Computed values

At the r²SCAN level, LiBe4H4(BH4)5 [#82] shows a magnetic moment of 0.00 μB/atom.
According to r²SCAN, Re2Si [#62] has a magnetic moment of 0.00 μB/atom.
According to r²SCAN, LaCuZrN2 [#123] has a magnetic moment of 0.00 μB/atom.
According to r2SCAN+U+rVV10, Mn2OBr2 [I4/mmm] has a magnetic moment of 0.00 μB/atom.
According to HSE06, Ba2LuO3(O2) [P21/c] has a magnetic moment of 0.00 μB/atom.
According to r²SCAN, MgMnRhSn [#119] has a magnetic moment of 1.03 μB/atom.
At the r2SCAN+U+rVV10 level, Ti2O3(NO3)2 [P-1] shows a magnetic moment of 0.00 μB/atom.
At the r²SCAN level, InHfSbS5 [Pnma] shows a magnetic moment of 0.00 μB/atom.
At the r²SCAN level, HoNiPb5 [Cm] (remark: 4f moments left out) shows a magnetic moment of 0.00 μB/atom.
At the r²SCAN level, SiNF [#29] shows a magnetic moment of 0.00 μB/atom.
According to r2SCANh, monoclinic molybdenum(IV) oxide has a magnetic moment of 0.00 μB/atom.
At the r2SCAN+rVV10 level, BiSb2Se5 [#194] shows a magnetic moment of 0.00 μB/atom.
According to r²SCAN, TiRu2O6 [#14] has a magnetic moment of 0.00 μB/atom.
At the r²SCAN level, SrMn2Ge [#59] shows a magnetic moment of 0.09 μB/atom.
According to r²SCAN, TbZrVO6 [#5] (remark: 4f moments left out) has a magnetic moment of 0.00 μB/atom.
According to r2SCAN+U, kusachiite (bismuth cuprate) has a magnetic moment of 0.00 μB/atom.